Calculated properties

Formula  System  Method  Remark  Fermi contact term of the ¹H hyperfine interaction [MHz]  ¹H A-tensor principal value (smallest by absolute value) [MHz]  Principal ¹H hyperfine coupling constant of intermediate magnitude [MHz]  Principal ¹H hyperfine coupling constant of greatest magnitude [MHz]
amorphous InGaZnO4 of low density (4.75 g/cm³)  H atom (neighbours Zn at 1.78 Å (which has 3 O); nearest O at 2.42 and 2.65 Å; H at 2.17 Å) with the most spin in its sphere at an O vacancy holding two H (charge +1; as two H on metals; the missing O was bonded to 1 In and 3 Zn; nearest metals Zn at 1.8 Å, In at 2.0 Å, Zn at 2.1 Å, Zn at 3.0 Å and Zn at 3.1 Å)  LAK on r2SCAN geometries  a learned potential made the glass; the structure isn't a minimum in HSE06; this form is never the stable one in HSE06  1045  1042  1044  1049